* LiHg$_{2}$TlS$_{4}$ in I-42m, No. 121: r2SCAN hole conductivity effective mass (directional harmonic mean) 0.312 m_e, modulus of rigidity (Hill average) 14.26 GPa, Young's modulus E in the Hill approximation 38.69 GPa, elastic constant C$_{11}$ 53.46 GPa, elastic constant C$_{12}$ 39.44 GPa
* LiTiPtGa in P-43m, No. 215: r2SCAN average volume per atom 14.5 Å³ per atom
* NaInSe$_{2}$ in R-3m, No. 166, on the lattice of NaInS2: PBEsol static dielectric constant 13.4
* Ag$_{2}$AuSb$_{4}$ in C2/m, No. 12: MS-PBEl average volume per atom 24.4 Å³ per atom
* Tl$_{2}$GeSe$_{3}$ in P-1, No. 2, +0.75% biaxial strain in the (001) plane: r2SCAN average volume per atom 30.8 Å³ per atom
* Ni$_{3}$Sb$_{2}$ in Ibam, No. 72, -1% biaxial strain in the (001) plane: PBEsol average volume per atom 15.2 Å³ per atom
* RbKS5 in Cm: vdW-DF-C09 hole conductivity effective mass (directional harmonic mean) 1.011 m_e
* Cd$_{2}$ZnS$_{2}$Se in P3m1, No. 156: PBEsol lowest ω$_{opt}$(Γ) (< 0 if imaginary) 35.59 cm-1
* CaMgZn$_{2}$Se$_{4}$ in Amm2, No. 38: PBEsol average volume per atom 27.4 Å³ per atom
* Co2Pt2Ni3 in R-3m, -2.4% uniaxial strain along [1-100]: PBEsol mean lateral strain ε$_{lat}$ 0.734 %
* ZnAlSbSe in R3m, No. 160: HSE06 theoretical bandgap 0.97 eV
* SnSiO4 in P312, P312 order with 88% unlike pairs: r2SCAN average volume per atom 19.3 Å³ per atom